Calculations on an O atom (neighbours In at 2.09 Å (which has 5 O), In at 2.12 Å (5 O), In at 2.15 Å (4 O); 2.46 Å from the defect) at an O vacancy (charge 0; the missing O was bonded to 3 In; nearest metals In at 1.7 Å, In at 1.9 Å, In at 2.0 Å, Zn at 3.1 Å and Zn at 3.4 Å) in amorphous InGaZnO4 of low density (4.75 g/cm³) with DFT-r2SCAN (remark: such values missed their lab check; a learned potential made the glass) yield a ¹⁷O QCC (C_Q) of 3.84 MHz and an EFG tensor asymmetry of 0.64.